Relaxed structures from a DFT study of S on Zn's site at the Zn core of the 30° Shockley partial in ZnS (F-43m)

They can include metastable forms and reference structures, such as a clean host or a free molecule. Learned potentials proposed many of the starting structures, and made any amorphous part.

The defect in the dipole's cell (S289Zn287, charge -1, net moment 1 μB), relaxed in r2SCAN:
576
Lattice="20.4859 -18.6917 0.9476 19.2474 18.6917 -1.1336 0 0 15.2456" pbc="T T T"
Zn 12.657 9.702 -0.466
Zn 25.9 9.732 -0.523
S 12.673 12.05 -0.469
S 25.887 12.053 -0.487
S 21.549 5.829 -0.356
Zn 17.107 6.587 -0.361
Zn 23.743 6.613 -0.409
S 17.09 8.928 -0.402
S 23.706 8.943 -0.439
Zn 19.295 9.709 -0.394
S 19.306 12.046 -0.382
Zn 14.885 12.826 -0.396
Zn 21.51 12.836 -0.405
Zn 21.629 3.496 -0.26
S 21.551 15.17 -0.344
Zn 17.158 15.945 -0.307
S 17.446 -0.399 -0.059
S 24.035 -0.393 -0.051
Zn 13.033 0.358 -0.056
Zn 19.619 0.388 -0.082
Zn 26.253 0.378 0.047
S 21.981 -3.501 0.095
Zn 17.559 -2.728 0.103
Zn 24.181 -2.719 0.124
S 28.535 -3.614 0.225
S 15.383 -3.522 0.189
Zn 28.655 -5.922 0.306
Zn 15.435 -5.845 0.26
S 11.006 -0.565 0.294
S 29.99 -0.561 0.303
S 13.261 -6.668 0.387
Zn 11.032 -2.816 0.423
Zn 30.73 -2.818 0.367
Zn 8.843 -5.874 0.556
S 8.831 -3.563 0.633
S 35.42 -3.523 0.621
Zn 4.511 -2.721 0.741
S 37.834 -0.409 0.755
S 31.992 -0.324 0.769
Zn 9.027 0.379 0.849
Zn 35.663 0.399 0.802
S 4.612 -0.384 0.852
Zn 2.443 0.407 0.909
S 35.774 2.732 0.98
Zn 4.833 3.519 1.079
Zn 31.359 3.537 1.126
S 9.308 2.703 1.169
S 31.452 5.873 1.185
Zn 7.114 6.609 1.231
S 29.29 2.662 1.384
Zn 11.569 3.39 1.43
S 11.557 5.766 1.4
Zn 27.034 6.647 1.362
S 13.767 8.915 1.446
S 27.006 8.969 1.373
Zn 24.806 12.849 1.43
S 24.85 5.84 1.49
Zn 13.763 6.562 1.489
Zn 20.436 6.602 1.547
S 20.406 8.937 1.51
Zn 15.975 9.697 1.499
Zn 22.606 9.723 1.472
S 15.995 12.041 1.505
S 22.605 12.055 1.492
Zn 18.205 12.82 1.527
S 16.115 2.709 1.603
Zn 18.309 3.488 1.638
Zn 24.925 3.503 1.575
S 18.235 5.825 1.551
S 18.257 15.158 1.588
Zn 20.468 15.956 1.572
S 22.737 2.716 1.653
S 20.716 -0.398 1.839
Zn 16.333 0.379 1.835
Zn 22.898 0.385 1.82
S 14.18 -0.416 1.885
S 27.333 -0.346 1.949
S 23.097 -15.949 2.015
S 18.672 -3.506 2.017
S 25.291 -3.512 2.045
Zn 20.861 -2.727 1.991
Zn 18.722 -15.17 2.052
S 18.775 -12.838 2.127
S 25.377 -12.833 2.105
Zn 20.974 -12.054 2.096
S 20.979 -9.721 2.121
Zn 23.182 -8.946 2.121
S 23.156 -6.613 2.092
Zn 18.737 -5.834 2.097
Zn 25.361 -5.838 2.124
Zn 14.267 -2.738 2.093
Zn 27.473 -2.621 2.078
Zn 14.394 -12.059 2.215
S 27.614 -9.737 2.182
Zn 16.576 -8.943 2.174
S 16.547 -6.619 2.163
S 29.826 -6.626 2.227
S 14.388 -9.739 2.262
Zn 29.831 -8.975 2.277
Zn 12.154 -5.905 2.302
S 12.128 -3.607 2.308
S 32.01 -3.46 2.335
Zn 9.961 -8.963 2.397
S 9.946 -6.648 2.446
Zn 32.03 -5.811 2.355
Zn 34.258 -2.712 2.491
S 5.584 -3.515 2.632
Zn 7.794 -2.717 2.559
S 7.863 -0.389 2.707
S 34.558 -0.38 2.714
Zn 38.912 0.397 2.671
S 1.354 -0.396 2.81
Zn 5.715 0.41 2.765
Zn 32.416 0.597 2.831
Zn 34.731 3.556 2.902
S 5.936 2.745 2.984
S 32.525 2.865 3.047
Zn 8.185 3.48 3.064
S 8.219 5.83 3.143
Zn 30.332 6.645 3.089
Zn 28.189 3.567 3.152
S 10.452 8.925 3.248
S 28.137 5.892 3.258
Zn 10.448 6.565 3.289
Zn 12.657 9.716 3.335
Zn 25.901 9.734 3.288
S 12.666 12.07 3.317
S 25.888 12.055 3.325
S 12.757 2.674 3.381
S 14.904 5.81 3.406
Zn 17.109 6.587 3.449
Zn 23.743 6.616 3.393
S 17.092 8.928 3.408
S 23.707 8.946 3.373
Zn 19.298 9.708 3.416
S 19.308 12.045 3.428
Zn 14.885 12.83 3.402
Zn 21.513 12.834 3.405
S 26.019 2.743 3.495
Zn 14.959 3.466 3.484
Zn 21.627 3.498 3.545
S 21.55 5.831 3.456
S 21.555 15.169 3.466
Zn 17.149 15.941 3.491
S 19.437 2.719 3.56
Zn 19.616 0.39 3.733
Zn 26.09 0.398 3.663
S 17.443 -0.398 3.756
S 23.944 -0.404 3.778
Zn 13.034 0.36 3.755
Zn 22.009 -15.164 3.925
S 21.974 -3.505 3.914
Zn 17.559 -2.727 3.917
Zn 24.174 -2.728 3.923
S 19.803 -15.959 3.953
S 22.072 -12.827 3.998
Zn 17.693 -12.04 4.04
Zn 24.282 -12.048 4.01
S 24.301 -9.707 4.029
Zn 19.881 -8.937 4.028
S 19.849 -6.608 4.006
S 26.511 -6.587 4.038
Zn 22.047 -5.834 3.991
S 15.383 -3.52 4.002
S 28.718 -3.432 4.012
S 15.5 -12.817 4.113
S 17.684 -9.715 4.074
Zn 26.514 -8.933 4.076
Zn 15.435 -5.843 4.072
Zn 28.72 -5.789 4.103
S 11.008 -0.563 4.1
Zn 13.277 -8.977 4.176
S 13.261 -6.665 4.199
Zn 11.033 -2.813 4.234
S 11.073 -9.726 4.288
Zn 30.953 -2.738 4.281
Zn 8.844 -5.872 4.366
S 8.832 -3.562 4.444
S 35.405 -3.519 4.392
Zn 4.514 -2.721 4.552
S 31.184 -0.367 4.583
S 37.816 -0.411 4.568
Zn 35.652 0.4 4.619
S 4.615 -0.383 4.663
Zn 2.448 0.41 4.719
Zn 9.031 0.381 4.659
S 35.781 2.73 4.8
Zn 4.837 3.528 4.889
Zn 29.204 0.635 4.973
S 9.31 2.705 4.98
Zn 31.441 3.624 4.955
S 31.436 5.923 5.009
Zn 7.117 6.624 5.04
S 29.244 2.877 5.161
Zn 11.571 3.392 5.241
S 11.559 5.769 5.211
Zn 27.031 6.65 5.166
S 13.766 8.922 5.249
S 27.007 8.969 5.187
Zn 24.808 12.847 5.243
S 24.848 5.854 5.307
Zn 13.765 6.567 5.297
S 20.407 8.938 5.322
Zn 15.976 9.7 5.306
Zn 22.607 9.723 5.284
S 15.993 12.044 5.307
S 22.607 12.055 5.304
Zn 18.205 12.821 5.334
S 16.115 2.711 5.415
Zn 24.909 3.528 5.369
S 18.236 5.827 5.363
Zn 20.436 6.603 5.358
S 18.256 15.159 5.387
Zn 20.469 15.956 5.377
S 22.733 2.728 5.47
Zn 18.309 3.491 5.451
Zn 16.331 0.381 5.649
S 14.178 -0.415 5.698
S 20.707 -0.394 5.666
S 27.31 -0.375 5.65
Zn 22.876 0.404 5.663
S 23.102 -15.945 5.826
S 18.674 -3.504 5.831
S 25.345 -3.477 5.848
Zn 20.862 -2.723 5.807
Zn 18.728 -15.164 5.868
S 18.777 -12.833 5.94
S 25.381 -12.823 5.916
Zn 20.978 -12.045 5.908
S 20.99 -9.711 5.932
Zn 23.194 -8.931 5.932
S 23.18 -6.594 5.902
Zn 18.739 -5.832 5.911
Zn 25.387 -5.818 5.931
Zn 14.265 -2.737 5.905
Zn 27.563 -2.714 5.884
Zn 14.4 -12.045 6.027
S 27.619 -9.718 5.991
Zn 16.579 -8.939 5.986
S 16.549 -6.616 5.976
S 29.839 -6.594 6.03
S 14.389 -9.729 6.075
Zn 29.834 -8.953 6.082
Zn 12.154 -5.902 6.113
S 12.126 -3.604 6.12
Zn 9.962 -8.961 6.204
Zn 32.059 -5.846 6.175
S 32.093 -3.49 6.211
S 9.945 -6.647 6.258
Zn 34.334 -2.75 6.315
S 5.587 -3.517 6.444
Zn 7.795 -2.717 6.37
S 7.868 -0.389 6.516
S 34.485 -0.403 6.486
Zn 32.328 0.435 6.521
Zn 38.913 0.398 6.473
S 1.354 -0.395 6.616
Zn 5.721 0.413 6.573
Zn 34.694 3.525 6.705
S 5.939 2.749 6.793
S 32.489 2.745 6.824
Zn 8.187 3.485 6.873
Zn 30.334 6.671 6.928
S 8.22 5.837 6.951
Zn 28.133 3.605 7.089
S 28.138 5.906 7.079
Zn 10.448 6.572 7.097
S 10.452 8.934 7.054
Zn 12.663 9.705 7.149
Zn 25.904 9.729 7.106
S 12.68 12.057 7.14
S 25.889 12.051 7.14
S 12.757 2.674 7.193
S 14.903 5.812 7.215
Zn 23.741 6.62 7.215
S 17.09 8.93 7.217
S 23.707 8.948 7.189
Zn 19.296 9.709 7.227
S 19.307 12.046 7.237
Zn 14.899 12.818 7.217
Zn 21.512 12.834 7.215
S 26.005 2.745 7.303
Zn 14.959 3.467 7.295
S 21.549 5.837 7.272
Zn 17.108 6.589 7.259
S 21.555 15.168 7.273
Zn 17.175 15.944 7.302
S 19.437 2.723 7.375
Zn 21.624 3.507 7.366
Zn 26.173 0.436 7.529
S 17.44 -0.396 7.571
S 24.023 -0.392 7.569
Zn 13.032 0.36 7.567
Zn 19.609 0.396 7.557
Zn 22.013 -15.16 7.736
S 22.001 -3.493 7.72
Zn 17.556 -2.724 7.728
Zn 24.204 -2.725 7.738
S 19.808 -15.958 7.763
S 22.074 -12.823 7.809
Zn 24.284 -12.042 7.822
S 24.305 -9.701 7.841
Zn 19.881 -8.937 7.839
S 19.859 -6.605 7.816
Zn 22.058 -5.827 7.801
S 15.382 -3.518 7.814
S 28.744 -3.432 7.84
S 15.481 -12.843 7.922
Zn 17.679 -12.052 7.851
S 17.683 -9.722 7.885
Zn 26.518 -8.927 7.888
S 26.521 -6.578 7.851
Zn 15.435 -5.841 7.884
Zn 28.735 -5.801 7.922
S 11.008 -0.563 7.924
Zn 13.279 -8.971 7.99
S 13.26 -6.661 8.011
Zn 11.032 -2.814 8.047
S 11.069 -9.711 8.106
Zn 30.986 -2.755 8.135
Zn 8.843 -5.872 8.178
S 35.439 -3.53 8.219
S 8.831 -3.562 8.257
Zn 4.514 -2.722 8.361
S 31.195 -0.392 8.424
S 37.798 -0.406 8.358
Zn 35.62 0.393 8.388
S 4.623 -0.384 8.469
Zn 2.46 0.412 8.52
Zn 9.028 0.381 8.471
S 35.766 2.722 8.596
Zn 4.841 3.529 8.699
Zn 31.462 3.59 8.748
S 9.308 2.705 8.79
S 31.44 5.894 8.814
Zn 7.119 6.625 8.851
Zn 29.265 0.615 8.982
S 29.256 2.862 9.006
S 11.558 5.767 9.019
Zn 27.036 6.636 9.014
S 27.008 8.956 9.005
Zn 11.569 3.391 9.051
S 24.85 5.844 9.122
Zn 13.765 6.561 9.109
S 13.769 8.914 9.063
S 20.403 8.941 9.135
Zn 15.977 9.695 9.12
Zn 22.604 9.725 9.099
S 15.997 12.039 9.125
S 22.603 12.057 9.117
Zn 18.208 12.819 9.146
Zn 24.805 12.849 9.054
S 16.114 2.712 9.227
Zn 24.912 3.521 9.22
S 18.233 5.83 9.175
Zn 20.432 6.607 9.174
S 18.263 15.156 9.201
Zn 20.474 15.955 9.189
S 22.74 2.721 9.28
Zn 18.307 3.494 9.266
S 14.178 -0.415 9.511
S 20.735 -0.391 9.467
S 27.321 -0.382 9.47
Zn 16.33 0.382 9.464
Zn 22.915 0.395 9.467
S 23.107 -15.944 9.633
S 18.678 -3.502 9.637
Zn 20.866 -2.721 9.611
Zn 18.717 -15.167 9.67
S 18.771 -12.835 9.749
S 25.383 -12.822 9.726
Zn 20.974 -12.047 9.718
S 20.989 -9.711 9.743
Zn 23.194 -8.931 9.744
S 23.183 -6.593 9.713
Zn 18.739 -5.831 9.718
Zn 25.391 -5.821 9.749
S 25.356 -3.478 9.664
Zn 14.265 -2.737 9.718
Zn 27.577 -2.732 9.725
Zn 14.399 -12.05 9.839
S 27.621 -9.716 9.802
Zn 16.578 -8.942 9.795
S 16.549 -6.618 9.784
S 29.844 -6.595 9.849
S 14.387 -9.736 9.884
Zn 29.836 -8.955 9.895
Zn 12.153 -5.903 9.928
S 12.126 -3.605 9.933
Zn 9.957 -8.957 10.026
Zn 32.067 -5.856 9.997
S 32.115 -3.505 10.043
S 9.943 -6.645 10.072
Zn 34.35 -2.75 10.135
Zn 7.793 -2.718 10.183
Zn 38.936 0.401 10.248
S 5.583 -3.516 10.256
S 7.865 -0.39 10.329
S 34.525 -0.406 10.281
Zn 32.373 0.443 10.35
S 1.37 -0.397 10.412
Zn 5.716 0.41 10.387
Zn 34.698 3.529 10.513
S 5.936 2.745 10.604
S 32.499 2.754 10.63
Zn 8.185 3.48 10.684
Zn 30.331 6.651 10.742
S 8.219 5.83 10.76
S 28.147 5.853 10.905
Zn 10.447 6.562 10.908
S 10.453 8.922 10.862
Zn 25.899 9.731 10.918
S 25.886 12.052 10.949
S 12.755 2.673 11.004
Zn 28.173 3.532 11.01
S 14.901 5.811 11.029
Zn 23.74 6.614 11.033
S 17.088 8.931 11.033
S 23.705 8.943 10.999
Zn 12.663 9.694 10.963
Zn 19.293 9.711 11.042
S 12.682 12.042 10.958
Zn 14.896 12.815 11.033
Zn 21.509 12.837 11.029
S 26.016 2.725 11.127
Zn 14.956 3.466 11.108
S 21.548 5.831 11.081
Zn 17.105 6.59 11.074
S 19.304 12.048 11.053
S 21.551 15.171 11.09
Zn 17.173 15.938 11.115
S 19.44 2.72 11.184
Zn 21.629 3.5 11.182
S 17.45 -0.397 11.378
S 24.037 -0.395 11.377
Zn 13.03 0.359 11.379
Zn 19.624 0.391 11.361
Zn 26.209 0.418 11.404
Zn 22.014 -15.161 11.541
S 21.987 -3.498 11.524
Zn 17.56 -2.725 11.538
Zn 24.185 -2.727 11.547
S 19.81 -15.956 11.56
S 22.074 -12.825 11.617
Zn 24.284 -12.045 11.632
Zn 19.876 -8.939 11.649
S 19.851 -6.608 11.624
Zn 22.05 -5.831 11.61
S 15.384 -3.521 11.623
S 15.482 -12.84 11.732
Zn 17.679 -12.052 11.663
S 17.679 -9.723 11.695
S 24.305 -9.703 11.651
Zn 26.518 -8.929 11.702
S 26.524 -6.579 11.665
Zn 15.435 -5.844 11.694
Zn 28.739 -5.788 11.744
S 28.762 -3.419 11.666
S 11.007 -0.564 11.74
Zn 13.276 -8.979 11.803
S 13.26 -6.668 11.821
S 11.068 -9.728 11.914
Zn 11.031 -2.815 11.859
Zn 8.841 -5.872 11.993
S 35.436 -3.537 12.042
Zn 31.021 -2.703 11.959
S 8.83 -3.562 12.069
S 37.877 -0.417 12.143
Zn 35.73 0.408 12.135
Zn 4.511 -2.721 12.175
S 31.291 -0.368 12.237
S 4.614 -0.383 12.284
Zn 2.444 0.407 12.337
Zn 9.025 0.38 12.283
S 35.788 2.732 12.393
Zn 4.833 3.519 12.51
S 9.306 2.703 12.602
Zn 31.418 3.574 12.567
S 31.434 5.885 12.624
Zn 7.114 6.609 12.66
S 11.556 5.765 12.833
Zn 27.035 6.634 12.818
S 27.006 8.956 12.809
S 29.283 2.724 12.882
Zn 11.567 3.389 12.864
S 24.851 5.833 12.93
Zn 13.763 6.561 12.923
S 13.766 8.914 12.881
S 20.403 8.938 12.945
Zn 15.973 9.698 12.936
Zn 22.603 9.724 12.909
S 15.993 12.042 12.945
S 22.603 12.056 12.927
Zn 24.804 12.849 12.865
S 16.114 2.71 13.037
S 18.233 5.826 12.986
Zn 20.433 6.603 12.984
Zn 18.203 12.822 12.963
S 18.254 15.161 13.024
Zn 20.467 15.957 13.006
S 22.744 2.714 13.09
Zn 18.308 3.49 13.075
Zn 24.928 3.502 13.055
S 14.179 -0.417 13.319
S 20.739 -0.394 13.275
S 27.303 -0.408 13.308
Zn 16.332 0.379 13.27
Zn 22.927 0.386 13.282
S 23.097 -15.949 13.445
S 18.676 -3.505 13.448
Zn 20.865 -2.724 13.425
Zn 29.446 0.439 13.439
Zn 18.732 -15.165 13.475
S 25.377 -12.833 13.536
Zn 20.976 -12.051 13.527
S 23.159 -6.609 13.521
Zn 18.737 -5.834 13.53
S 25.298 -3.507 13.465
Zn 14.266 -2.739 13.528
Zn 27.507 -2.747 13.527
S 18.775 -12.835 13.558
S 20.98 -9.718 13.552
S 27.615 -9.736 13.612
Zn 16.574 -8.946 13.607
Zn 23.184 -8.944 13.553
S 16.547 -6.62 13.595
Zn 25.365 -5.843 13.555
Zn 14.391 -12.061 13.654
S 14.385 -9.742 13.696
Zn 29.832 -8.977 13.702
S 29.834 -6.625 13.66
Zn 12.153 -5.907 13.738
S 12.127 -3.609 13.743
Zn 9.959 -8.966 13.837
Zn 32.055 -5.87 13.808
S 9.944 -6.652 13.881
S 32.099 -3.527 13.857
Zn 7.792 -2.717 13.995
Zn 34.333 -2.74 13.958
S 34.738 -0.423 14.039
Zn 32.66 0.526 13.972
S 5.582 -3.515 14.067
S 7.861 -0.39 14.142
Zn 38.91 0.393 14.092
S 1.355 -0.396 14.238
Zn 5.712 0.409 14.199
Zn 34.724 3.547 14.32
S 5.933 2.744 14.417
S 32.541 2.8 14.417
Zn 8.183 3.478 14.497
S 8.216 5.828 14.574
Zn 30.33 6.642 14.558
S 28.141 5.873 14.703
Zn 10.445 6.562 14.721
S 10.449 8.921 14.679
S 12.756 2.672 14.815
Zn 28.219 3.546 14.838
S 14.902 5.809 14.842
S 26.035 2.71 14.938
Zn 14.958 3.464 14.919
S 19.438 2.717 14.992
S 19.798 -15.963 15.38
Zn 22.004 -15.174 15.357
S 22.062 -12.839 15.43
Zn 24.271 -12.071 15.444
S 19.849 -6.609 15.437
Zn 22.048 -5.832 15.425
S 15.5 -12.826 15.543
Zn 17.691 -12.044 15.474
S 17.682 -9.718 15.507
S 24.276 -9.736 15.462
Zn 26.487 -8.989 15.512
Zn 19.879 -8.938 15.462
S 26.448 -6.66 15.473
Zn 13.276 -8.981 15.614
S 11.072 -9.73 15.725
